crystal	space group	method	result	experimental value
(H3O)UO2(PO4)	P21/c	r2SCAN+rVV10	ρ 4.13 g/cc; E_compound − E_competing phases 6 meV per atom; energy of cohesion 5.24 eV atom⁻¹	-
AlMnPt2	I4/mmm	DFT-r2SCAN	ρ 13.51 g/cc; energy of cohesion 5.45 eV atom⁻¹; electronic DOS g(EF) 0.257 per eV per atom	-
AsO4V	I4_1md	r2SCAN+rVV10	ρ 5.42 g/cc; E_compound − E_competing phases 39 meV per atom; energy of cohesion 5.19 eV atom⁻¹; electronic DOS g(EF) 0.07 per eV per atom	-
Mn3Rh	C2221	DFT-r2SCAN	ρ 7.91 g/cc; E_compound − E_competing phases 95 meV per atom; energy of cohesion 4.02 eV atom⁻¹; electronic DOS g(EF) 0.58 per eV per atom	-
HfSiY	I4/mmm	DFT-r2SCAN	ρ 7.31 g/cc; E_compound − E_competing phases 90 meV per atom; energy of cohesion 5.70 eV atom⁻¹; electronic DOS g(EF) 0.81 per eV per atom	-
Ba2CuF6	Cmce	DFT-r2SCAN	ρ 5.56 g/cc; E_compound − E_competing phases 5 meV per atom; energy of cohesion 4.90 eV atom⁻¹	-
CdGa2S4	P-3m1	DFT-r2SCAN	ρ 4.06 g/cc; E_compound − E_competing phases 78 meV per atom; energy of cohesion 3.42 eV atom⁻¹	CdGa2S4 (defect chalcopyrite, I-4): density = 4.03 g/cm³
Bi2La3Sb	P-3m1	DFT-r2SCAN	ρ 7.27 g/cc; E_compound − E_competing phases 0 meV per atom; energy of cohesion 4.54 eV atom⁻¹; electronic DOS g(EF) 0.067 per eV per atom	-
BaBiCsO4	I4mm	DFT-r2SCAN	ρ 6.94 g/cc; E_compound − E_competing phases 10 meV per atom; energy of cohesion 4.12 eV atom⁻¹	-
CaSbTe	P4/nmm	DFT-r2SCAN	ρ 4.56 g/cc; energy of cohesion 3.24 eV atom⁻¹; electronic DOS g(EF) 0.491 per eV per atom	-
Pt2Si2Y	P4/nmm	DFT-r2SCAN	ρ 10.36 g/cc; E_compound − E_competing phases -70 meV per atom; energy of cohesion 6.13 eV atom⁻¹; electronic DOS g(EF) 0.44 per eV per atom	-
Bi2F2O9Rb2Se3	Cm	DFT-r2SCAN	ρ 5.51 g/cc; E_compound − E_competing phases -30 meV per atom; energy of cohesion 3.78 eV atom⁻¹	-
LiMn2CuP2	P-4m2	DFT-r2SCAN	ρ 4.43 g/cc; E_compound − E_competing phases 14 meV per atom; energy of cohesion 3.67 eV atom⁻¹	-
F7Mg2O6P3	R32	DFT-PBE	ρ 1.40 g/cc; E_compound − E_competing phases -20 meV per atom; energy of cohesion 4.91 eV atom⁻¹	-
KAuBr2	Pa-3	DFT-r2SCAN	ρ 4.88 g/cc; E_compound − E_competing phases 23 meV per atom; energy of cohesion 2.81 eV atom⁻¹	-
RhScSi	Pnma	DFT-r2SCAN	ρ 6.12 g/cc; E_compound − E_competing phases -78 meV per atom; energy of cohesion 5.89 eV atom⁻¹; electronic DOS g(EF) 0.35 per eV per atom	-